crystal; functional; remark; Hf-N separation at the saddle point for the dissociating bond [Å]; N-H bond length in the transition state (forming bond) [Å]; absolute value of the transition-state imaginary frequency, frozen slab [1/cm]; q_Bader(ads) at the TS [e]; ZPE correction to the forward barrier [eV]
the reaction Hf(N(CH3)2)4* + H* → Hf(N(CH3)2)3* + HN(CH3)2* on Hf/N-terminated HfN(100); rev-vdW-DF2; "the saddle is only one stage's, and another may be higher; DFT didn't follow the whole path"; 2.26; 1.25; 1144; -0.54; 0.03